PET-OMAD-S (machine-learned potential) predicts that Nb3WSe6 (space group No. 146) (remark: doubtful: it relaxed to a cell whose proportions differ from the given one's by over 8%; without LO-TO splitting) has a highest Γ-point phonon frequency of 279 1/cm.
PET-OMAD-S (machine-learned potential) predicts that Au2ZnGeSe4 (space group No. 31) (remark: without LO-TO splitting) has a highest Γ-point phonon frequency of 272 1/cm.
DFT (PBEsol) predicts that CrPt4RhP (space group No. 123) (remark: without LO-TO splitting) has a highest Γ-point phonon frequency of 353 1/cm.
DFT (PBEsol) gives SrWF6 (space group R-3m) (remark: without LO-TO splitting) a highest Γ-point phonon frequency of 632 1/cm.